According to HISS, MgScPtZn (F-43m) has a density of states within about 0.2 eV of the Fermi level of 0.422 states/eV per atom, a mean Fermi velocity of 8.032 10⁵ m/s, a shear modulus (Hill average) of 45.55 GPa, a Young's modulus (Hill average) of 119.1 GPa, an elastic constant C11 of 134.8 GPa and an elastic constant C12 of 87.53 GPa.